DFT results

With r2SCAN on HSE06 geometries, we obtain for substitutional fluorine on the oxygen site complexed with substitutional germanium on the aluminum site in corundum (alumina) (charge -1, spin 1/2, about C1 symmetry, nucleus: O with 4 Al at 1.87 to 1.99 Å, 2.86 Å from the atom with the most spin) (remark: this charge is never the stable one) a ¹⁷O quadrupolar coupling constant C$_Q$ of 2.18 MHz and an atomic spin population (Voronoi partitioning) of 0.043 electrons. Calculations on SiHI2 adsorbed on Ru/Si-terminated CsCl-type RuSi(110) precovered with 3.1 PF3 per nm² (surface cell area 0.97 nm²) with optB88-vdW//rev-vdW-DF2 (remark: the same calculation in rev-vdW-DF2 missed its lab check on clean surfaces) yield an E$_{form}$ (ref. HI(g), SiH$_4$(g), H$_2$(g)) of -2.92 eV and a change in adsorbate binding energy from the clean surface (positive = weakened, negative = strengthened) of 0.52 eV.